4H-SiC (P63mc), F on C's site, on the quasi-cubic site of C, net spin 0 μB at charge +1 and 1 μB at charge 0; HSE; offset ΔQ of the potential energy curve minima for charge states +1 and 0 1.90 amu^½ Å; largest atom displacement on changing charge state, +1/0 0.28 Å
beta-Si3N4 (P63/m), Re_{Si}, μ_tot(q = -3) = 0 μB, μ_tot(q = -4) = 1 μB; DD-r2SCAN (remark: one charge is never the lowest (negative U); an unsure charge correction); offset ΔQ of the potential energy curve minima for charge states -3 and -4 3.11 amu^½ Å; largest atom displacement on changing charge state, -3/-4 0.46 Å
monoclinic HfO2, Rh_{i}, μ_tot(q = +1) = 0 μB, μ_tot(q = 0) = 1 μB; r²SCAN (remark: one charge is never the lowest (negative U)); offset ΔQ of the potential energy curve minima for charge states +1 and 0 5.21 amu^½ Å; largest atom displacement on changing charge state, +1/0 0.42 Å
alpha-Al2O3, Pd_{Al}, μ_tot(q = +1) = 0 μB, μ_tot(q = 0) = 1 μB; DD-r2SCAN; offset ΔQ of the potential energy curve minima for charge states +1 and 0 1.41 amu^½ Å; largest atom displacement on changing charge state, +1/0 0.16 Å
c-In2O3, Cu_{In}, 6-fold O-coordinated In site, mean distance 2.18 Å, total magnetic moment 2 μB for q = 0 and 1 μB for q = -1, metastable configuration for q = -1; DD-r2SCAN; offset ΔQ of the potential energy curve minima for charge states 0 and -1 2.25 amu^½ Å; largest atom displacement on changing charge state, 0/-1 0.24 Å
Si, Pd_{Si}, μ_tot(q = +2) = 0 μB, μ_tot(q = +1) = 1 μB; HSE; offset ΔQ of the potential energy curve minima for charge states +2 and +1 2.26 amu^½ Å; largest atom displacement on changing charge state, +2/+1 0.14 Å
AlN, Y_{Al}-V_{Al} complex, spin magnetic moments of 1 and 0 μB in charge states -2 and -3, respectively, metastable in charge state -2; HSE; offset ΔQ of the potential energy curve minima for charge states -2 and -3 2.17 amu^½ Å; largest atom displacement on changing charge state, -2/-3 0.31 Å
GaN, Si_{Ga}-V_{N} complex, μ_tot(q = +1) = 1 μB, μ_tot(q = 0) = 0 μB; HISS (remark: the pair isn't bound at some charges); offset ΔQ of the potential energy curve minima for charge states +1 and 0 4.70 amu^½ Å; largest atom displacement on changing charge state, +1/0 0.31 Å
hexagonal La2O3 (P-3m1), Zn_{La}, μ_tot(q = -1) = 0 μB, μ_tot(q = -2) = 1 μB; DD-r2SCAN (remark: one charge is never the lowest (negative U)); offset ΔQ of the potential energy curve minima for charge states -1 and -2 6.47 amu^½ Å; largest atom displacement on changing charge state, -1/-2 0.69 Å
α-quartz SiO2 (P3221), Os_{Si}, spin magnetic moments of 3 and 2 μB in charge states -1 and -2, respectively, metastable in charge state -2; DD-r2SCAN; offset ΔQ of the potential energy curve minima for charge states -1 and -2 2.08 amu^½ Å; largest atom displacement on changing charge state, -1/-2 0.18 Å
zircon-type HfSiO4, P_{Si}, μ_tot(q = -4) = 1 μB, μ_tot(q = -5) = 0 μB; HISS (remark: it has rearranged away from the named sites; one charge is never the lowest (negative U); an unsure charge correction); offset ΔQ of the potential energy curve minima for charge states -4 and -5 6.18 amu^½ Å; largest atom displacement on changing charge state, -4/-5 0.72 Å
monoclinic Ga2O3, V_{Ga}, 4-fold O-coordinated Ga site, mean distance 1.84 Å, total magnetic moment 2 μB for q = +1 and 1 μB for q = 0; HISS (remark: the same atoms are lower as another defect; one charge is never the lowest (negative U)); offset ΔQ of the potential energy curve minima for charge states +1 and 0 3.40 amu^½ Å; largest atom displacement on changing charge state, +1/0 0.32 Å
m-ZrO2, Rh_{Zr}, spin magnetic moments of 1 and 0 μB in charge states -4 and -5, respectively, metastable in charge state -5; DD-r2SCAN (remark: one charge is never the lowest (negative U); it has rearranged away from the named sites); offset ΔQ of the potential energy curve minima for charge states -4 and -5 8.50 amu^½ Å; largest atom displacement on changing charge state, -4/-5 0.74 Å
InGaZnO4 (P2/m), Zn on Ga's site next to interstitial H, with its cations ordered, net spin 1 μB at charge +1 and 0 μB at charge 0; HSE; offset ΔQ of the potential energy curve minima for charge states +1 and 0 2.88 amu^½ Å; largest atom displacement on changing charge state, +1/0 0.27 Å
interstitial H near the interface of amorphous SiO2 on amorphous InGaZnO4, 1.9 Å into the amorphous InGaZnO4 from interface 2, bonded to 1 O at charge +1, bonded to 1 Zn at charge -1; HSE (remark: one site in one model; one charge is only metastable; the glass itself may hold the carrier; this method missed its lab check; includes rebonding); total mass-weighted displacement, +1/-1 12.3 amu^½ Å
ordered Hf0.5Zr0.5O2 (Pc), Co_{Hf}, spin magnetic moments of 2 and 3 μB in charge states +1 and 0, respectively, metastable in charge state 0; r²SCAN (remark: the same atoms are lower as another defect); offset ΔQ of the potential energy curve minima for charge states +1 and 0 3.01 amu^½ Å; largest atom displacement on changing charge state, +1/0 0.32 Å
zinc-blende Si0.5Ge0.5 (F-43m), C_{i}, alloy with ordered site occupancy, spin-only moment 0 μ_B at charge state 0, 1 μ_B at charge state -1; r²SCAN; offset ΔQ of the potential energy curve minima for charge states 0 and -1 2.32 amu^½ Å; largest atom displacement on changing charge state, 0/-1 0.25 Å
V_O defect in the interface region of a-Al2O3 on a-SiO2, 4.7 Å from interface 1 in a-SiO2, coordinated by 2 Si; HSE (remark: one site in one model; a metastable level; a lower state of another sort isn't counted; this method missed its lab check; includes rebonding); total mass-weighted displacement, +2/+1 15.5 amu^½ Å
Ge, V_{Ge}, μ_tot(q = 0) = 0 μB, μ_tot(q = -1) = 1 μB; r²SCAN (remark: the spin is unsure; depends on the cell's size); offset ΔQ of the potential energy curve minima for charge states 0 and -1 1.64 amu^½ Å; largest atom displacement on changing charge state, 0/-1 0.06 Å